DFT results

| crystal | symmetry | functional | remark | result |
|---|---|---|---|---|
| CoPt | P4/nmm | MACE-MPA-0 (machine-learned potential) | without LO-TO splitting | highest Γ-point phonon frequency 225 1/cm |
| Cs2MoCl4IBr | I4mm | MACE-MPA-0 (machine-learned potential) | - | K0 6 GPa |
| h-ZrRuP | P-62m | LAK | doubtful: the average over energy may be far from the value at the Fermi level itself, and can even change the other way | N(E) within ~0.2 eV of EF 0.593 states/eV per atom |
| LaRu12 | I4/mmm | HSE06 | - | N(E) within ~0.4 eV of EF 0.924 states/eV per atom |